{"compound": "gas-phase protonolysis CpCo(CO)2 + CH3OH → Co(CH3O)(CO)2 + CpH", "method": "ωB97X-D3(BJ)", "ΔS_rxn at 298 K and 1 bar [J/(mol K)]": 54.3}
{"compound": "SiBr4 + HN(CH3)2 → SiBr3N(CH3)2 + HBr (gas-phase protonolysis)", "method": "ωB97X-D3(BJ)", "ΔS_rxn at 298 K and 1 bar [J/(mol K)]": -3.1, "zero-point energy difference (products minus reactants) [kJ/mol]": -11.5}